DFT results

crystal & case & functional & remark & ²H quadrupole coupling C_Q (eQV_zz/h) [MHz] & asymmetry ηQ of the quadrupole coupling tensor \\
\hline
amorphous In-Ga-Zn oxide (In:Ga:Zn = 2:1:2) & H atom (neighbours Zn at 1.63 Å (which has 3 O), In at 1.88 Å (5 O); nearest O at 2.56 and 2.63 Å) at an O vacancy holding one H (charge +1; as H on metal; the missing O was bonded to 3 In and 1 Zn; nearest metals In at 1.8 Å, Zn at 2.0 Å, In at 2.2 Å, Ga at 3.5 Å and Zn at 3.7 Å) & LAK on r²SCAN geometries & such values missed their lab check, which had only other elements; a learned potential made the glass; includes a lasting rearrangement of the glass & 0.084 & 0.23 \\